{"compound": "Ca2Cr3Ni3P6Sr", "space_group": "F222, No. 22", "system": "under 3 GPa", "method": "mTASK", "computed bandgap energy [eV]": 0.0}
{"compound": "BaMgAg2V2O8", "space_group": "P-3", "method": "MACE-MPA-0 (machine-learned potential)", "mean atomic volume [Å^3/atom]": 14}
{"compound": "BaLa2O4", "space_group": "Cmcm", "system": "+0.75% uniaxial strain along [100]", "method": "HSE", "computed lowest direct band-gap energy E_dir [eV]": 3.937}
{"compound": "ordered SnS0.75Te0.25", "space_group": "Amm2, No. 38", "system": "(100) biaxial strain, ε = +0.8%", "method": "r²SCAN", "a [Å]": 4.139, "unit-cell parameter b [Å]": 12.07, "c lattice constant [Å]": 8.819, "crystal density [g/cm³]": 5.267, "average nearest-neighbour interatomic distance [Å]": 2.793, "shortest bond length from S to its first coordination sphere [Å]": 2.717}
{"compound": "CCrN4Ti4", "space_group": "I4mm, No. 107", "method": "SevenNet-l3i5 (machine-learned potential)", "elastic modulus C44 [GPa]": 104.8, "Poisson's ratio from the Hill-averaged bulk and shear moduli": 0.302, "speed of sound (longitudinal, polycrystalline) [km s⁻¹]": 8.880, "aggregate shear-wave velocity V_S [km s⁻¹]": 4.726, "elastic Debye temperature θ_D [K]": 739.2}
{"compound": "Al9CoRuW", "space_group": "R3, No. 146", "method": "PBEsol+DMFT", "computed bandgap energy [eV]": 0.0}
{"compound": "Co2PtPdNi4", "space_group": "Pmm2", "method": "MACE-MPA-0 (machine-learned potential)", "bulk elastic modulus [GPa]": 207}
{"compound": "SrCaO2", "space_group": "P-3m1", "system": "P-3m1 order with 38% unlike pairs", "method": "M06-2X", "computed bandgap energy [eV]": 7.2}
{"compound": "ZrOS (zirconium oxide sulfide)", "space_group": "P4/nmm, No. 129", "system": "using the UOS cell parameters", "method": "PET-OMat-S (machine-learned potential)", "elastic modulus C11 [GPa]": 142.7, "elastic modulus C12 [GPa]": 71.80, "elastic modulus C13 [GPa]": 67.15, "elastic modulus C33 [GPa]": -6.79, "elastic modulus C44 [GPa]": 33.45}
{"compound": "ordered Rb0.4Na0.6Br", "space_group": "C2/m, No. 12", "method": "PET-OMat-S+D3(BJ) (machine-learned potential)", "ΔH_f [eV atom⁻¹]": -1.9}
{"compound": "BaPbSr", "space_group": "P4/nmm, No. 129", "method": "r²SCAN", "computed lowest direct band-gap energy E_dir [eV]": 0.300}
{"compound": "Co5Ta", "space_group": "C2/m, No. 12", "method": "GGA-PBEsol", "ΔH_f [eV atom⁻¹]": -0.1}
{"compound": "MgZn7S4Se4", "space_group": "P3m1", "method": "r²SCAN", "mean atomic volume [Å^3/atom]": 22}
{"compound": "Hg5S2Se2Te", "space_group": "C2/m, No. 12", "method": "rev-vdW-DF2", "electronic density of states near the Fermi level (within about 0.2 eV) [states/eV per atom]": 0.365}
{"compound": "Cl6Cs2NaSm", "space_group": "Fm-3m, No. 225", "method": "SCAN+rVV10", "electronic density of states near the Fermi level (within about 0.2 eV) [states/eV per atom]": 0.899, "spin polarization P close to the Fermi level [%]": 100, "largest local magnetic moment (spin contribution) [μ_B]": 5.066}
{"compound": "GaInSTe", "space_group": "R3m, No. 160", "system": "Cm-ordered, unlike-pair fraction 100%", "method": "rev-vdW-DF2", "mean atomic volume [Å^3/atom]": 29}